DFT results

Crystal & System & Theory & Remark & Zn–O stretching force constant for the 2 nearest O neighbors [eV/Å²] & Spring constant for stretching between zinc and the 3rd closest oxygen atom [eV/Å²] & Bond-stretching force constant k between Zn and its 4th closest O atom [eV/Å²] & Radial spring constant between zinc and the 5th to 6th closest oxygen atoms [eV/Å²] \\
\hline
c-diindium trioxide & Zn_In center, C2-symmetric In site, neutral, 1 unpaired electron & PBEsol & its small supercell probably lowers the symmetry; sensitive to a small gap between the defect's levels & 3.0 & 0.9 & 0.7 & -0.1 \\